Calculated properties

DFT (r2SCAN) gives YPt5Ge (P4/mmm) a bulk modulus B of 193 GPa.

DFT (r2SCAN) predicts that Ba2P2O7 (Pnma) has a bulk modulus B of 59 GPa.

DFT (r2SCAN) predicts that monoclinic CaGaF$_{5}$ (C2/c) has a bulk modulus B of 83 GPa.

DFT (r2SCAN) gives tetragonal Ta$_{4}$VMo$_{5}$ (P4/mmm) a bulk modulus B of 239 GPa.

r2SCAN+rVV10 predicts that monoclinic TiTaTe$_{4}$ (C2/m) has a bulk modulus B of 33 GPa.

DFT (r2SCAN) gives monoclinic Ca$_{3}$Y$_{2}$TaN$_{6}$ (C2/m) a bulk modulus B of 149 GPa.

DFT (r2SCAN) gives ScMg2Pd (Cmcm) a bulk modulus B of 69 GPa.

DFT (r2SCAN) gives orthorhombic Ca$_{2}$Au$_{3}$ (Immm) a bulk modulus B of 68 GPa.